{"formula": "In₄SbAs₃", "sg": "P-43m, cubic", "xc": "DFT (PBEsol)", "remark": "doubtful", "highest Γ-point phonon frequency of the simulation cell [cm⁻¹]": 203.6}
{"formula": "Ge₃N₄", "sg": "I-43d, cubic", "xc": "DFT (PBE)", "highest Γ-point phonon frequency of the simulation cell [cm⁻¹]": 810.9}
{"formula": "CaMg3F8", "sg": "Pm-3m", "xc": "DFT (PBEsol)", "highest Γ-point phonon frequency of the simulation cell [cm⁻¹]": 475.2}
{"formula": "Ge₂N₂O", "sg": "Cmc2₁, orthorhombic", "xc": "r2SCAN meta-GGA", "highest Γ-point phonon frequency of the simulation cell [cm⁻¹]": 912.9}
{"formula": "InAlP₂", "sg": "P3m1, trigonal", "xc": "GFN1-xTB (tight binding)", "highest Γ-point phonon frequency of the simulation cell [cm⁻¹]": 371.8}
{"formula": "GaSb", "xc": "DFT-LDA", "highest Γ-point phonon frequency of the simulation cell [cm⁻¹]": 229.4}
{"formula": "Si2SnGe", "sg": "P-4m2", "xc": "r2SCAN meta-GGA", "highest Γ-point phonon frequency of the simulation cell [cm⁻¹]": 387.3, "excess enthalpy over a mechanical mixture of F-43m SiSn and F-43m SiGe [meV/atom]": 40.02}
{"formula": "K3MgCd2F9", "sg": "P-3m1", "xc": "PET-MAD-S 1.6 (machine-learned potential)", "highest Γ-point phonon frequency of the simulation cell [cm⁻¹]": 545.7}
{"formula": "Ga₂TeS", "case": "two-dimensional (2D) nanosheet", "xc": "PET-MAD-S 1.6 (machine-learned potential)", "highest Γ-point phonon frequency of the simulation cell [cm⁻¹]": 320.9}
{"formula": "Pb₄TeSe₃", "sg": "Pm-3m, cubic", "xc": "GFN1-xTB (tight binding)", "highest Γ-point phonon frequency of the simulation cell [cm⁻¹]": 111.1, "excess enthalpy over a mechanical mixture of Fm-3m PbSe and Fm-3m PbTe [meV/atom]": 33.23}
{"formula": "Cd₂TeS", "sg": "P-4m2, tetragonal", "xc": "Stillinger-Weber (force field)", "highest Γ-point phonon frequency of the simulation cell [cm⁻¹]": 362.5, "excess enthalpy over a mechanical mixture of F-43m CdS and F-43m CdTe [meV/atom]": 37.15}
{"formula": "NaLi₃F₄", "sg": "Pm-3m, cubic", "xc": "r2SCAN meta-GGA", "highest Γ-point phonon frequency of the simulation cell [cm⁻¹]": 490.4, "excess enthalpy over a mechanical mixture of Fm-3m LiF and Fm-3m NaF [meV/atom]": 73.75}